First-principles data

- Ga2AlAs3 in P3m1, no. 156: DFT-PBE a 4.063 Å, c 9.932 Å
- Ga2PAs in R3m, no. 160: DFT-PBEsol a 3.925 Å, c 38.43 Å